When a chromium dopant on a carbon site in 4H-SiC (4H polytype, quasi-cubic (k) C site, charge +1, 3 unpaired electrons, Cr relaxed off the site, like an interstitial beside a vacancy, no free-carrier scattering, 1e20 defects/cm³, averaged over directions) is calculated with HSE06 (partly with r2SCAN force constants) + T-matrix and Boltzmann transport (remark: the same calculation in r2SCAN missed its lab check on dopants that give free carriers; the defect's scattering is probably a little low; leaves out scattering by the defect's spin or reorientation; from a small supercell, whose images affect the defect strongly), the k_L (T = 200 K) is 263 W/m·K, the k_L (T = 400 K) is 118 W/m·K and the k_L (T = 600 K) is 82.5 W/m·K.